Calculated properties

With DFT (r2SCAN), we obtain for a Zn atom (bonded to 4 O; 3.75 Å from the defect) at an O vacancy (charge 0; the missing O was bonded to 4 Zn; nearest metals Zn at 1.6 Å, Zn at 1.7 Å, Zn at 1.7 Å, Zn at 1.9 Å and Zn at 3.7 Å) in amorphous Ga-Zn oxide (Ga:Zn = 1:5) (remark: such values missed their lab check; a learned potential made the glass) a quadrupole coupling C_Q of ⁶⁷Zn of -15.2 MHz and a field-gradient asymmetry η of 0.73. Calculations on the reaction Si-O + HF → Si-F + H-O of one molecule with one Si-O bond in Hf$_{2}$Si$_{2}$O$_{5}$N$_{2}$ in non-crystalline form (at one 1.59 Å bond picked as typical, with the attacked Si bonded to 2 O and 2 N, and the leaving O to 1 Si and 1 Hf at an angle of 171° to the bond) with PBE0-D3(BJ) on r2SCAN+rVV10 geometries (remark: a learned potential made the glass; the attacked bond doesn't fully break) yield a calculated gap of the cell at Γ (at the transition state) of 4.85 eV and a calculated gap of the cell at Γ (in the product) of 4.86 eV. Calculations on gaseous Ge2H6 (name: digermane) with r2SCAN-D4//ωB97X-D3(BJ) (remark: this method's mean absolute error is over its lab check's limit) yield a vertical ionization energy of 10.19 eV. With r2SCAN-D4//ωB97X-D3(BJ), we obtain for the gas-phase dissociative ionization e⁻ + Ru(Me-amd)(CO)2 → Ru(CO)2 + Me-amd⁺ (rearranged) + 2 e⁻ (Me-amd: N,N'-dimethylacetamidinato) (remark: not checked against measurements) a thermochemical threshold energy at 0 K of 12.17 eV. With CCSD(T)//ωB97X-D3(BJ), we obtain for gaseous SiF3(OMe) (name: trifluoro(methoxy)silane) (remark: not checked against measurements; the ion is at best metastable) an adiabatic electron affinity of -0.85 eV and an anion vertical detachment energy of 1.67 eV. With hybrid DFT (HSE06), we obtain for carbon in an interstitial position in m-ZrO$_{2}$ (charge +1, spin 1/2, about C1 symmetry, nucleus: Zr with 7 O at 2.08 to 2.24 Å and 1 C at 2.39 Å, 2.39 Å from the atom with the most spin) (remark: this charge is never the stable one; the isotropic part lacks core polarization) an axial ⁹¹Zr hyperfine coupling b (A∥ = a + 2b) of -5.65 MHz. Calculations on Mo(CO)6 adsorbed on a full inhibitor layer of benzotriazole (bound by benzotriazole + OH* → C6H4N3* + H2O; 2.1 per nm²), less one molecule per cell, on a-SiO$_{2}$ (4.1 OH/nm²) (1.45 nm² surface unit cell) with transition-state theory on rev-vdW-DF2//r2SCAN+rVV10 (remark: not checked against measurements; one patch of a glass that a learned potential made; the reference layer relaxed to a lower form; the slab has a lower form; with estimated vibrations) yield a Arrhenius activation energy of molecular desorption (250 °C) of 0.38 eV, a log10 of the rate constant of molecular desorption in s⁻¹ (150 °C) of 11.8 and a log10 of the rate constant of molecular desorption in s⁻¹ (250 °C) of 12.7. Calculations on Sn_i in amorphous SiO$_{2}$ (charge state 0, averaged over the lowest-energy site in each cell) with PBEsol on r2SCAN geometries (remark: not checked against measurements; a learned potential made the glass) yield a solution energy (against bulk Sn) of 2.55 eV and a solution energy (against a free Sn atom) of -1.02 eV. With DFT (r2SCAN), we obtain for a Zn atom (bonded to 4 O; to 5 O without the defect; 2.62 Å from the defect) at interstitial H (charge -1; as H on metal; nearest metals Zn at 1.7 Å, Zn at 1.9 Å, In at 2.5 Å, Zn at 2.6 Å and Zn at 2.7 Å) in amorphous In-Zn oxide (In:Zn = 1:5) (remark: not checked against measurements; a learned potential made the glass; usually not the lowest form at this charge; without the cell's charged background, about 0.2 eV higher per unit of positive charge; with the core hole its sign may differ) an initial-state Zn 1s binding-energy shift (relative to its element's mean in the defect-free film) of 0.11 eV and an initial-state Zn 1s binding-energy shift (relative to the same atom without the defect) of 0.32 eV. With DFT (r2SCAN), we obtain for O vacancy near the amorphous HfO$_{2}$/amorphous In$_{3}$GaZn$_{2}$O$_{8}$ interface (1.4 Å into the amorphous HfO2 from interface 2, total charge 0, reaction: the O vacancy + H2 → 2 H on its cations) (remark: one path at one site in one model; the H2 is bound to the site; the start is hardly a minimum; not checked against measurements) a forward barrier of 0.02 eV and a reaction energy (final less initial state) of -1.24 eV. With optB88-vdW//rev-vdW-DF2, we obtain for the reaction AlCpI2* → AlI2* + (Cp)* on Al/Ir-terminated IrAl(110) (remark: the same calculation in rev-vdW-DF2 missed its lab check; further bonds break past the saddle) an activation barrier from the adsorbed reactant of 0.67 eV and an energy of the transition state relative to the gas-phase reactant of -2.75 eV. With LAK + Landauer transport, we obtain for H at the Σ19 (116)[1-10] symmetric tilt grain boundary in bcc Mo (interstitial, 1.63 solute atoms per nm²) (remark: the same calculation in r2SCAN missed its lab check on pure metals' clean boundaries; may not be converged) a specific resistance added to the clean boundary's of -0.026 fΩ m², a specific resistance of 0.871 fΩ m², a mean electron reflection probability of 50.9 % and a Landauer conductance per area of 0.5845 ×10¹⁵ S/m².